DFT results

| Crystal | Space group | Theory | Result |
|---|---|---|---|
| Ga5SbSc6 | No. 65 | r2SCAN meta-GGA | Sc 3d PDOS at EF (states/eV/Sc atom) 0.90; Ga 4s PDOS at EF (states/eV/Ga atom) 0.053; Ga 4p PDOS at EF (states/eV/Ga atom) 0.28; Sb 5s PDOS at EF (states/eV/Sb atom) 0.061; Sb 5p PDOS at EF (states/eV/Sb atom) 0.23 |
| KAgNpBr6 | P-31c | r²SCAN+U | Np–Br nearest-neighbor distance 2.78 Å; Ag–Br nearest-neighbor distance 2.89 Å; K–Br nearest-neighbor distance 3.28 Å |